Computed values

LiFe(SeO4)2 (space group C2/m) by r²SCAN+U => first-neighbor distance r(Se–O) 1.60 Å, first-neighbor distance r(Fe–O) 1.97 Å, first-neighbor distance r(Li–O) 1.99 Å
Cs2SbCl4F2 (space group P-1) by r²SCAN+rVV10 => first-neighbor distance r(Sb–F) 2.03 Å, first-neighbor distance r(Sb–Cl) 2.52 Å, first-neighbor distance r(Cs–F) 2.99 Å
C26H36Cd2N2S6 (space group P-1) by r²SCAN+rVV10 => first-neighbor distance r(H–C) 1.08 Å, shortest C–C distance 1.39 Å, first-neighbor distance r(N–C) 1.49 Å, first-neighbor distance r(C–S) 1.76 Å, first-neighbor distance r(Cd–S) 2.50 Å
Zr2NbPt (space group Ama2) by r²SCAN => first-neighbor distance r(Zr–Nb) 2.65 Å, shortest Zr–Zr distance 2.69 Å, first-neighbor distance r(Nb–Pt) 2.96 Å